Crystal & Symmetry & System & Theory & Remark & Result \\
\hline
amorphous HfO$_{2}$ with 6.7 F per nm², with adsorbed SiF$_{4}$ & - & coverage 0.84 per nm², intact & rev-vdW-DF2//r2SCAN+rVV10 & not checked against measurements; one small patch, and a learned potential made the glass; the surface is metastable, as it has a lower form; a bond of the surface opens & E$_{slab}$+ads − E$_{slab}$ − E$_{ads}$,free -0.61 eV \\
HfZrO4 & Pc & Rh on Hf's site, polar orthorhombic phase, Hf and Zr in alternate (001) planes, charge +1, spin 1, about C1 symmetry, nucleus: Rh with 6 O at 1.80 to 2.07 Å, part of the defect and with the most spin & DD-PBE0 on HSE06 geometries & transition-metal guests' couplings missed their lab check; the orbital term is left out, and may be large & A$_{iso}$(¹⁰³Rh) 36.6 MHz; anisotropic ¹⁰³Rh hyperfine constant b (A∥ = a + 2b) -10.4 MHz \\
amorphous SiO2 with 4.1 OH per nm² & - & reaction O-H* + O-Ti(OEt)3* → (O)2Ti(OEt)2* + EtOH (later ligand exchange; following O-H* + Ti(OEt)4 → O-Ti(OEt)3* + EtOH; the grafted Ti is bonded to one O of the surface), 1.45 nm² cell & r2SCAN+rVV10 & one patch of a glass that a learned potential made & energy of the slab's highest occupied state with respect to vacuum prior to reaction -7.02 eV; slab LUMO energy relative to vacuum before the reaction step -2.39 eV; change in the supercell dipole moment along the outward surface normal from the pre-reaction surface to the TS 0.00 e Å \\
Al(CH$_{3}$)$_{3}$ adsorbed on (110)-oriented, Al/Co-terminated CoAl after prior adsorption of 6.6 CH$_{3}$ per nm² & - & 0.91 nm² cell & rev-vdW-DF2 & this method missed its lab check on clean surfaces; an adsorbed state may be short-lived; it may split as it lands; it binds differently on the clean surface & change in adsorption energy relative to the clean surface (positive = weaker binding) 0.79 eV \\
adsorbate-free GaP(110) & - & etch step *PH + HF(g) → F (on 1 Ga) + *PH-H (HF splitting its H-F bond; once the site has reacted with 1 HF), 1.25 nm² cell & RPBE//r2SCAN+rVV10 & not checked against measurements & E$_{ads}$ before reaction (negative = bound) -0.51 eV; reaction energy from the separated reactants to the product 0.39 eV \\
AlN(10$\bar{1}$0) fully covered with Al–NH$_{2}$ and N–H groups (one adsorbate per top-layer Al or N) & - & band of the Si-N stretch of NH bonded to Al and Si (mixed with the skeletal bend at Si bonded to three C and N; one mode per cell) at the reacting site after the step N-H* + SiMe3(NMe2) → N-SiMe3* + HNMe2, 0.9 nm² cell & r2SCAN+rVV10 & not checked against measurements; the product may have lower forms & IR band intensity per simulation cell (electric field along the surface normal) 88 km/mol \\
Si vacancy with 2 added H atoms near the HfO$_{2}$/Si(001) interface & - & 3.1 Å into the Si from interface 1, the upper (001) face of Si against HfO2 & TASK & one site in one model; a metastable level in HSE06; the passivant doesn't stay bonded at the defect; includes a wider rearrangement of the stack; its rebonding leaves an atom further out short of a bond; its depth differs with its charge; the same calculation in HSE06 missed its lab check & Fermi energy relative to the Si VBM at which charge states +4 and +3 are equally stable 0.26 eV \\
non-crystalline In–Ga–Zn oxide with [In]:[Ga]:[Zn] = 1:1:2 & - & O atom (bonded to 1 In, 1 Ga and 2 Zn; 3.09 Å from the defect) at an O vacancy holding one H (charge +1; as H on metal; the missing O was bonded to 2 In and 2 Zn; nearest metals Zn at 1.7 Å, In at 2.2 Å, In at 2.5 Å, Zn at 2.7 Å and Ga at 3.2 Å) & HSE06 on r2SCAN geometries & such values missed their lab check; a learned potential made the glass & C_Q(¹⁷O) -2.35 MHz \\
carbon substituting for oxygen together with added hydrogen near the amorphous HfO$_{2}$/amorphous InGaZnO$_{4}$ interface & - & 3.1 Å into the amorphous InGaZnO4 from interface 1 & HISS & one site in one model; shallow levels aren't counted; the passivant doesn't stay bonded at the defect; includes a wider rearrangement of the stack; its depth differs with its charge & stable charge state q for any E$_{F}$ in the a-InGaZnO$_{4}$ gap 7 e \\
Mo(C$_{6}$H$_{6}$)$_{2}$(g) + 8 O$_{3}$(g) → Mo(s) + 12 CO$_{2}$(g) + 6 H$_{2}$(g) & - & - & ωB97M-V with measured sublimation enthalpies & this method missed its lab check & reaction enthalpy ΔH at T = 298 K -66.60 eV \\
rutile SnO$_{2}$ & - & Sb–Ga complex (Sb$_\text{Sn}$–Ga$_\text{Sn}$), charge +1, spin 1/2, about Cs symmetry, nucleus: Sn with 6 O at 2.00 to 2.18 Å, 2.18 Å from the atom with the most spin & PBEsol on HSE06 geometries & - & Voronoi atomic spin population ρ -0.005 electrons \\
formation of [Pt(C$_{2}$H$_{3}$N$_{3}$)$_{2}$(H$_{2}$O)$_{2}$]²⁺ from [Pt(C$_{2}$H$_{3}$N$_{3}$)(H$_{2}$O)$_{3}$]²⁺ and C$_{2}$H$_{3}$N$_{3}$ in aqueous solution with release of H$_{2}$O & - & ligand, in any protonation state: 1,2,4-triazole & LC-ωPBE-D3(BJ)/SMD//B3LYP-D4 with no outer waters & the same calculation in ωB97M-V/SMD missed its lab check; the method's mean absolute error on like measurements is 10.4 log units & binding constant expressed as log10 K at 25 °C 13.1 \\
SiCl4 adsorbed on Si-terminated PtSi(011) (axes b < a < c) precovered with 5.7 Cl per nm² & - & 1.58 nm² cell & optB88-vdW//rev-vdW-DF2 & the same calculation in rev-vdW-DF2 missed its lab check on clean surfaces; the surface itself rearranges & chemisorption or physisorption energy (negative if bound) -0.40 eV; change in adsorption energy relative to the clean surface (positive = weaker binding) 0.11 eV \\
near-interface Ga dangling bond (3 × N back bonds) with OH added, Si$_{3}$N$_{4}$ on polar GaN faces & - & 0.6 Å into the GaN from interface 1, the Ga face, (0001), of GaN against Si3N4 & HISS & one site in one model; the site was built around H, so may be tight; a lower structure may be missing; the passivant also bonds to other atoms; its depth differs with its charge; not checked against measurements & passivation reaction energy (negative if exothermic) exchanging atoms with O$_{2}$ molecules and H$_{2}$ molecules at a Fermi level at mid-gap of GaN -4.19 eV; energy of passivation by H$_{2}$O with release of 1/2 H$_{2}$ (exothermic if negative), Fermi level at mid-gap of GaN -1.43 eV \\
alpha-Al$_{2}$O$_{3}$ & - & La–F complex (La$_\text{Al}$–F$_\text{O}$), charge 0, spin 1/2, about C1 symmetry, nucleus: O with 4 Al at 1.86 to 1.98 Å, 1.9 Å from the atom with the most spin & r2SCAN on HSE06 geometries & this charge is never the stable one & ¹⁷O C$_{Q}$ 2.18 MHz; Voronoi atomic spin population ρ 0.036 electrons \\
Si(100)(2×1)-H, one H atop each dimer atom & - & etch step F2(g) → 2 F (together on a further Si), with the surface's Si-Si and Si-H parted, and Si-H formed (the first reaction of F2 near the Si-Si dimer bond of (*Si)2(*SiH)SiF), 1.18 nm² cell & r2SCAN+rVV10 & not checked against measurements & E$_{ads}$ before reaction (negative = bound) -0.14 eV \\
Ru(0001), with a quarter layer of O in hcp hollows (2×2) & - & Si atom (bonded to H and 2 N, and to 2 Ru of the surface) of intact adsorbed SiH2(NEt2)2, coverage 0.57 per nm² & RPBE ΔSCF on r2SCAN+rVV10 geometries & not checked against measurements; partly dissociated, with a bond stretched by over 18%; at best metastable, as a reacted form is lower; a bond of the surface opens & core-level Si 2p3/2 binding-energy shift (relative to Si bonded to 2 H and 2 N in gaseous SiH2(NEt2)2, after adding the adsorbate-free surface's work function) -0.40 eV \\
hydroxylated cubic bixbyite In$_{2}$O$_{3}$(111) with 3.4 bridging OH groups per nm² & - & reaction O-H* + SnBr4 → O-SnBr3* + HBr (first ligand exchange), 1.78 nm² cell & transition-state theory on rev-vdW-DF2//r2SCAN+rVV10 & r2SCAN+rVV10 missed its lab check on barriers; a lower path may exist; the products lie above the transition state; the saddle may be that of another motion & log₁₀ of the rate of crossing the barrier from the gas, per free site, in s⁻¹, at p = 1 Torr and T = 300 °C 2.2; log₁₀ of the rate of crossing the barrier from the gas, per free site, in s⁻¹, at p = 1 Torr and T = 400 °C 2.0; log10 k (s⁻¹) for barrier crossing starting from an intermediate, 100 °C -7.6; log10 k (s⁻¹) for barrier crossing starting from an intermediate, 200 °C -3.2; log10 k (s⁻¹) for barrier crossing starting from an intermediate, 300 °C -0.3; log10 k (s⁻¹) for barrier crossing starting from an intermediate, 400 °C 1.8 \\
substitutional F on the O site in amorphous Ga-Zn-O (Ga:Zn = 2:1) & - & at an O site originally bonded to Ga at 1.85 Å, Ga at 2.03 Å, Zn at 2.12 Å, Zn at 2.15 Å & DFT-r2SCAN & a learned potential made the glass; not checked against measurements; one site in one model & Fermi level, counted upwards from the conduction band minimum, at which the ion takes two electrons and parts into a neutral O vacancy and a distant ion (charge +1) 0.59 eV \\
reaction Ir(CH2CHCHCH2)(Cp)* → Ir(CH2CHCHCH2)* + (Cp)* on Ir(100) & - & - & optB88-vdW//rev-vdW-DF2 & this method puts whole depositions too far uphill & ΔE of reaction with adsorbates at infinite separation -4.39 eV \\
Fe/Os(0001) (single adatom) & - & - & DFT-PBEsol & the same calculation in r2SCAN+rVV10 missed its lab check on metal adatoms & adatom adsorption energy, E$_{ads}$ = E(slab+atom) − E(slab) − E(atom) -5.145 eV \\
Mg,Ta-codoped polar orthorhombic ZrO$_{2}$ (Pca2₁) with 6.25% Mg and 12.5% Ta on the cation sites & - & stress-free, one quasi-random Zr26Ta4Mg2O64 cell & DFT-HSE06 & not checked against measurements & a-axis lattice parameter 5.258 angstrom; b-axis length 5.025 angstrom; unit-cell parameter c 5.062 angstrom \\
Ga vacancy near the Al$_{2}$O$_{3}$/In$_{0.5}$Ga$_{0.5}$As(110) interface & - & 5.0 Å into the In0.5Ga0.5As from interface 1, the upper (110) face of In0.5Ga0.5As against Al2O3, at a site bonded to 4 As & HISS & one site in one model; shallow levels aren't counted; includes a wider rearrangement of the stack; the defect moves or rebonds away from this site & lowest-energy charge state with the Fermi level at the In$_{0.5}$Ga$_{0.5}$As valence band edge 1 e; q(E$_{F}$ = E$_{CBM}$), In$_{0.5}$Ga$_{0.5}$As -3 e \\
interstitial H near the interface of SiO2 on Si(111) & - & 0.1 Å into the amorphous SiO2 from interface 1, bonded to 2 Si at charge +1, bonded to 1 Si at charge -1 & HISS & one site in one model; the same calculation in HSE06 missed its lab check & effective correlation energy U for defect charge q = 0 0.14 eV \\